Q: What does r2SCAN ΔSCF on r2SCAN+rVV10 geometries give for a Si atom (in Cl2Si; bonded to 2 Cl, and to O of the surface) of the adsorbed product of the step O-Si(nPr)Cl2* + H → O-SiCl2* + C3H8 (earlier: Si(nPr)Cl3 binds at O-H and loses Cl as HCl) on (101)-oriented α-cristobalite SiO2 with a single-silanol surface concentration of 4.9 × 10¹⁴ cm⁻² (areal coverage of 0.61 per square nanometer) (remark: its lab check passed, but had no case like this; the product may have lower forms)?
A: The core-level Si 2p3/2 binding energy (from the vacuum level of the adsorbate-free surface, calibrated to one measured line) is 108.88 eV, the core-level Si 2p3/2 binding-energy shift (relative to the substrate's own line) is 0.24 eV, the initial-state part of the Si 2p3/2 shift (relative to the substrate's own line) is 0.59 eV and the final-state (screening) part of the Si 2p3/2 shift (relative to the substrate's own line) is -0.35 eV.

Task: estimate the PBEsol ΔSCF on r2SCAN+rVV10 geometries result for a surface Si atom (bonded to Si and Ti, and to 2 O of the adsorbate; 0.4 Å above the adsorbate-free surface's top heavy atom) beside reacted O2 (split into 2 × O (on Si and Ti)) on bare C54-TiSi2(001) (coverage 0.64 per nm²) (remark: its lab check passed, but had no case like this; the thin slab distorts; the surface is metastable, as it has a lower form; other products may be lower).
Answer: core-level Si 2p3/2 binding energy (from the Fermi level, calibrated to one measured line) 100.51 eV and core-level Si 2p3/2 binding-energy shift (relative to the substrate's own line) 1.35 eV

Q: What does r2SCAN ΔSCF on r2SCAN+rVV10 geometries give for a surface Si atom (bonded to Cl and 3 Si; 3.2 Å below the adsorbate-free surface's top heavy atom) beside intact adsorbed RuO4 on Si(100)-(2×1):Cl with Cl–Si–Si–Cl dimers (areal coverage of 0.85 per square nanometer) (remark: its lab check passed, but had no case like this; at best metastable, as a reacted form is lower; a bond of the surface opens)?
A: The core-level Si 2p3/2 binding energy (from the vacuum level of the adsorbate-free surface, calibrated to one measured line) is 105.75 eV, the core-level Si 2p3/2 binding-energy shift (relative to the substrate's own line) is 0.82 eV, the initial-state part of the Si 2p3/2 shift (relative to the substrate's own line) is 0.67 eV and the final-state (screening) part of the Si 2p3/2 shift (relative to the substrate's own line) is 0.15 eV.

Task: estimate the RPBE ΔSCF on r2SCAN+rVV10 geometries result for a surface Si atom (bonded to 2 Co and 3 Si, and to F of the adsorbate; level with the adsorbate-free surface's top heavy atom) beside reacted F2 (split into 2 × F (on Si)) on CoSi2(111) (bare, Si-Co-Si termination) (areal coverage of 0.91 per square nanometer) (remark: its lab check passed, but had no case like this; other products may be lower).
Answer: core-level Si 2p3/2 binding energy (from the Fermi level, calibrated to one measured line) 99.88 eV and core-level Si 2p3/2 binding-energy shift (relative to the substrate's own line) 0.38 eV

Task: estimate the PBEsol ΔSCF on r2SCAN+rVV10 geometries result for a Si atom (in C3H9Si; bonded to 3 C, and to Si of the surface) of reacted SiMe3Cl (split into C3H9Si (on Si) and Cl (on Si)) on bare Pnma-NiSi(010) (shortest cell edge along b) (areal coverage of 0.89 per square nanometer) (remark: its lab check passed, but had no case like this; the thin slab distorts; the surface is metastable, as it has a lower form; other products may be lower).
Answer: core-level Si 2p3/2 binding energy (from the Fermi level, calibrated to one measured line) 99.49 eV and core-level Si 2p3/2 binding-energy shift (relative to the substrate's own line) -0.27 eV